Calculated properties

HSE06 on r2SCAN geometries predicts that an O atom (bonded to 2 In and 1 Ga; 2.82 Å from the defect) at an O vacancy holding one H (charge +1; as H on metal; the missing O was bonded to 1 In, 1 Ga and 1 Zn; nearest metals Ga at 1.8 Å, Zn at 2.1 Å, In at 2.4 Å, Zn at 3.0 Å and Ga at 3.5 Å) in a-InGaZnO4 (remark: such values missed their lab check; a learned potential made the glass; includes a lasting rearrangement of the glass) has a ¹⁷O NMR quadrupolar coupling parameter C_Q of 4.93 MHz.